Computed values

Q: What does r2SCAN+D3(BJ) give for SnGeS4 (I41/a)?
A: The electron band mass is 0.24 mₑ.

Q: What does PBE+D3(BJ) give for a sheet of WMoSe4 (Pmma) (1 layer) (remark: doubtful)?
A: The electron band mass is 0.68 mₑ.